Computed values

| compound | symmetry | method | unit cell dimension a [Å] | b lattice parameter [Å] | theoretical density [g/cm3] | mean distance to the closest neighbouring atom [Å] | Zr–neighbour distance averaged over the 6 closest atoms [Å] |
|---|---|---|---|---|---|---|---|
| ordered Zr₀.₂₅Ti₀.₇₅O₂ | Immm, no. 71 | r²SCAN | 6.084 | 6.568 | 4.543 | 1.966 | 2.079 |